Simulation summary

## short-circuited IrO2(100)/Pca2_1-Hf0.5Zr0.5O2(001)/IrO2(100) heterostructure with each electrode terminated by its O plane, 8 cation planes thick, ordered alloy, rutile IrO2 strained to fit the film, abrupt single-domain model, polarization counted from cubic fluorite, with 1/2 O removed and 1/2 F added for each outermost cation at its top interface, polarized toward the top interface
r2SCAN+rVV10 results
remark: not checked against measurements; an electrode reconstructed; the film became distorted at an interface
P_⊥(mid-film)/P_⊥(bulk): 63 %

## Rh(111)/Pca2_1-Hf0.5Zr0.5O2(111)/Rh(111) junction in short circuit, 6 cation planes thick, ordered alloy, fcc Rh strained to fit the film, abrupt single-domain model, polarization counted from cubic fluorite, with 1/2 F added for each outermost cation at its top interface, polarized away from the top interface
r2SCAN+rVV10 results
remark: not checked against measurements
P_⊥(mid-film)/P_⊥(bulk): 101 %

## short-circuited Ru(0001)/wurtzite AlN(0001)/Ru(0001) capacitor, 8 cation planes thick, hcp Ru strained to fit the film, abrupt single-domain model, with 1 N added for each outermost cation at its top interface, polarized away from the top interface
r2SCAN+rVV10 results
remark: not checked against measurements
P_⊥(mid-film)/P_⊥(bulk): 100 %

## parallel-plate capacitor of wurtzite-type ZnO(0001) with both Cu(111) plates grounded, 8 cation planes thick, fcc Cu strained to fit the film, abrupt single-domain model
r2SCAN+rVV10 results
remark: not checked against measurements; a band edge is near the Fermi level in r2SCAN+rVV10, so carriers may spill into the film
P_⊥(mid-film)/P_⊥(bulk): 102 %

## hexagonal wurtzite Al0.67Sc0.33N(0001) slab between the Ti-terminated (111) surfaces of two TiN electrodes shorted together, 8 cation planes thick, ordered alloy with zigzag chains of the rarer cation, rock-salt TiN strained to fit the film, abrupt single-domain model, with Mo in place of the metal of the electrode's first plane at its top interface, polarized toward the top interface
r2SCAN+rVV10 results
remark: not checked against measurements; the electrode is strained by up to 5.6%
P_⊥(mid-film)/P_⊥(bulk): 105 %

## a shorted capacitor of wurtzite GaN (0001) between SrO-ended SrNbO3(001) electrodes, 8 cation planes thick, cubic perovskite SrNbO3 strained to fit the film, abrupt single-domain model
r2SCAN+rVV10 results
remark: not checked against measurements; an electrode reconstructed; carriers spilled into the film in r2SCAN+rVV10, so barriers and fields reflect a pinned band edge, not the interface
P_⊥(mid-film)/P_⊥(bulk): 94 %

## shorted FeCAP made of (001)-oriented Pca21 ZrO2 and Mo(110) electrodes, 8 cation planes thick, bcc Mo strained to fit the film, abrupt single-domain model, polarization counted from cubic fluorite, with 1/2 O added for each outermost cation at its top interface, polarized away from the top interface
r2SCAN+rVV10 results
remark: not checked against measurements
P_⊥(mid-film)/P_⊥(bulk): 102 %

## shorted ZnO thin-film capacitor (wurtzite structure, (0001) orientation) with WN(0001) electrodes terminated by nitrogen, 8 cation planes thick, NiAs-type WN strained to fit the film, abrupt single-domain model
r2SCAN+rVV10 results
remark: not checked against measurements; an electrode reconstructed; a band edge is near the Fermi level in r2SCAN+rVV10, so carriers may spill into the film
P_⊥(mid-film)/P_⊥(bulk): 101 %